First-principles data

Q: What does GGA-PBE give for a neutral Ta vacancy in Ta2Nb3N5 in P-6m2 (40-atom cell)?
A: The near-Fermi-level density of states (DOS, window half-width ≈ 0.4 eV) is 0.221 states/eV per atom.

Q: What does PBE+D3 give for the neutral Si vacancy (VSi) (next to 2 C) in orthorhombic Si2C in Imm2 (cell size N_atoms = 30)?
A: The near-Fermi-level density of states (DOS, window half-width ≈ 0.4 eV) is 0.034 states/eV per atom.

Task: estimate the r²SCAN result for a Pt substitutional on Co (PtCo) in rhombohedral CoNi3Si4 in R3 (site fraction 1/4).
Answer: near-Fermi-level density of states (DOS, window half-width ≈ 0.4 eV) 0.314 states/eV per atom

Q: What does optB88-vdW give for a Cd substitutional on Ag (CdAg) in tetragonal MgAg in P4/mmm (+1.5% biaxial strain in the (001) plane, 1/16 doping)?
A: The near-Fermi-level density of states (DOS, window half-width ≈ 0.4 eV) is 0.299 states/eV per atom.

Q: What does PW91 give for orthorhombic Ni2GeSi in Pmm2?
A: The near-Fermi-level density of states (DOS, window half-width ≈ 0.4 eV) is 0.316 states/eV per atom.

Q: What does GGA-PBE give for the neutral C vacancy (VC) in cubic Si7C in P-43m (cell size N_atoms = 32)?
A: The near-Fermi-level density of states (DOS, window half-width ≈ 0.4 eV) is 0.258 states/eV per atom.

Q: What does GGA-PBEsol give for fcc Ir in Fm-3m?
A: The near-Fermi-level density of states (DOS, window half-width ≈ 0.4 eV) is 0.899 states/eV per atom.

Q: What does WC give for RbHg4As3 in P4/mmm?
A: The near-Fermi-level density of states (DOS, window half-width ≈ 0.4 eV) is 0.383 states/eV per atom.

Q: What does r2SCAN+SOC give for a W substitutional on Mo (WMo) in hexagonal TiMoN2 in P63/mmc (site fraction 1/8)?
A: The near-Fermi-level density of states (DOS, window half-width ≈ 0.4 eV) is 0.517 states/eV per atom.

Task: estimate the GGA-PBEsol result for a Ta substitutional on Nb (TaNb) in cubic NbCo2 in Fd-3m (site fraction 1/8).
Answer: near-Fermi-level density of states (DOS, window half-width ≈ 0.4 eV) 1.497 states/eV per atom

Q: What does r2SCAN+rVV10 give for TiNbSi4 in Amm2?
A: The near-Fermi-level density of states (DOS, window half-width ≈ 0.4 eV) is 0.372 states/eV per atom.

Task: estimate the GGA-PBE result for CaRuO3 in Pnma.
Answer: near-Fermi-level density of states (DOS, window half-width ≈ 0.4 eV) 0.570 states/eV per atom, electron spin polarization in an energy window around EF -25.45 % and maximum site-projected spin moment 1.125 Bohr magnetons